Relaxed structures from a DFT study of these cases:
- H2 adsorbed on a full inhibitor layer of (diethylamino)trimethylsilane (bound by SiMe3(NEt2) → C4H10N* + SiC3H9*; 1.3 per nm²) on bare Mo(110)
- the reaction C3H9Si* + H2 → C3H10Si + H* at a full inhibitor layer of (diethylamino)trimethylsilane (bound by SiMe3(NEt2) → C4H10N* + SiC3H9*; 1.3 per nm²) on bare Mo(110)

They can include metastable forms and reference structures, such as a clean host or a free molecule. Learned potentials proposed many of the starting structures, and made any amorphous part.

A slab (C11H30Mo88N2Si), relaxed in r2SCAN+rVV10 with the first 44 atoms held:
132
Lattice="12.9631 0 0 -6.1003 11.8623 0 0 0 27.5" pbc="T T F"
Mo 6.482 0 6
Mo 9.15 0.539 6
Mo 11.819 1.078 6
Mo 1.525 1.618 6
Mo 4.194 2.157 6
Mo 6.863 2.696 6
Mo 9.532 3.235 6
Mo -0.762 3.774 6
Mo 1.906 4.314 6
Mo 4.575 4.853 6
Mo 7.244 5.392 6
Mo -3.05 5.931 6
Mo -0.381 6.47 6
Mo 2.288 7.01 6
Mo 4.956 7.549 6
Mo 7.625 8.088 6
Mo -2.669 8.627 6
Mo 0 9.166 6
Mo 2.669 9.706 6
Mo 5.338 10.245 6
Mo -4.956 10.784 6
Mo -2.288 11.323 6
Mo 0 0 8.223
Mo 2.669 0.539 8.223
Mo 5.338 1.078 8.223
Mo 8.007 1.618 8.223
Mo 10.676 2.157 8.223
Mo 0.381 2.696 8.223
Mo 3.05 3.235 8.223
Mo 5.719 3.774 8.223
Mo 8.388 4.314 8.223
Mo -1.906 4.853 8.223
Mo 0.763 5.392 8.223
Mo 3.431 5.931 8.223
Mo 6.1 6.47 8.223
Mo 8.769 7.01 8.223
Mo -1.525 7.549 8.223
Mo 1.144 8.088 8.223
Mo 3.813 8.627 8.223
Mo 6.482 9.166 8.223
Mo -3.813 9.706 8.223
Mo -1.144 10.245 8.223
Mo 1.525 10.784 8.223
Mo 4.194 11.323 8.223
Mo 1.529 1.619 10.438
Mo 4.193 2.151 10.448
Mo 7.243 5.39 10.448
Mo -0.391 6.471 10.448
Mo 9.154 0.549 10.475
Mo 11.818 1.082 10.452
Mo 6.873 2.697 10.471
Mo 9.545 3.242 10.468
Mo -0.76 3.785 10.466
Mo 1.911 4.33 10.467
Mo 4.582 4.847 10.459
Mo 9.899 5.93 10.463
Mo 2.284 6.994 10.473
Mo 4.963 7.539 10.462
Mo 7.629 8.105 10.472
Mo -2.66 8.629 10.453
Mo 0.004 9.166 10.46
Mo 2.669 9.705 10.454
Mo 5.326 10.251 10.459
Mo -4.97 10.775 10.471
Mo -2.288 11.305 10.467
Mo 0.369 11.855 10.45
Mo 8.782 6.995 12.55
Mo 0.01 0.026 12.562
Mo 2.687 0.539 12.574
Mo 5.342 1.047 12.599
Mo 7.983 1.593 12.557
Mo 0.403 2.701 12.561
Mo 3.054 3.195 12.576
Mo 5.705 3.776 12.553
Mo -1.878 4.864 12.613
Mo 6.063 6.462 12.574
Mo -1.532 7.549 12.582
Mo 1.107 8.09 12.556
Mo 3.829 8.636 12.622
Mo -1.164 10.245 12.605
Mo 1.518 10.767 12.626
Mo 4.192 11.315 12.577
Mo 10.691 2.161 12.711
Mo 8.376 4.326 12.701
Mo 0.798 5.328 12.711
Mo 3.405 5.992 12.681
Mo 6.52 9.124 12.683
Mo -3.833 9.754 12.704
H 3.136 10.185 13.731
N 2.134 5.621 14.457
N 7.799 9.468 14.451
H 7.359 4.254 14.557
H -5.78 11.499 14.637
H 10.755 1.247 14.651
H 3.065 3.71 14.664
H 8.453 7.473 14.715
Si 10.041 3.85 14.81
H 1.264 7.528 14.751
C 8.184 4.025 15.291
C 2.544 4.47 15.288
C 1.803 6.76 15.342
H 3.72 7.754 15.278
C 8.104 8.322 15.336
C 7.451 10.636 15.286
C 10.544 2.084 15.372
H 0.647 3.442 15.365
H 6.103 7.537 15.518
H -3.491 11.316 15.636
H 7.85 3.103 15.772
H -1.023 5.061 15.941
H 6.536 10.43 15.854
H 9.745 1.676 15.996
H 11.464 2.161 15.957
H 3.338 4.784 15.977
H 8.106 4.858 15.995
H -2.514 6 15.994
C 2.982 7.434 16.025
H -4.002 8.568 15.974
C 1.441 3.759 16.053
C -2.1 4.993 16.086
H 1.063 6.443 16.088
C 6.939 7.813 16.17
C -4.41 11.143 16.204
H 1.848 2.87 16.539
H 2.64 8.317 16.568
H 1.381 0.226 16.656
H 3.489 6.775 16.732
H 7.245 6.93 16.735
H 0.998 4.392 16.824
H 6.584 8.557 16.886
H -4.193 10.442 17.012
H -2.297 4.623 17.099
